DFT results

1. orthorhombic Co5Ga6V [#71], +3% (010) biaxial strain, out-of-plane dimension fixed: SevenNet-l3i5 (machine-learned potential) E(ε) − E(0) 22.90 meV atom⁻¹, avg. in-plane stress (+ = tension) 9.180 GPa
2. CoPdO3 [R3c], R3 order with 100% unlike pairs: r2SCAN density of states within about 0.4 eV of the Fermi energy 0.552 states/eV per atom, energy relative to the ordered R-3 structure 19.97 meV atom⁻¹